Within HSE06+D3, C2BiO3 (space group C2/m) is found to have a shortest Bi–X distance (X in the first shell) of 2.100 Å and a maximum first-shell bond length around bismuth of 2.405 Å.
Within HSE06 hybrid DFT, BiNbO4 (space group C2/c) is found to have a shortest Bi–X distance (X in the first shell) of 2.364 Å and a maximum first-shell bond length around bismuth of 2.593 Å.
Within r2SCAN meta-GGA, Rb2BiSbO4 (space group C2) is found to have a shortest Bi–X distance (X in the first shell) of 2.086 Å and a maximum first-shell bond length around bismuth of 2.310 Å.
Within r2SCAN+D3(BJ), BiSb3S4Te2 (space group Cm) is found to have a shortest Bi–X distance (X in the first shell) of 2.807 Å and a maximum first-shell bond length around bismuth of 2.896 Å.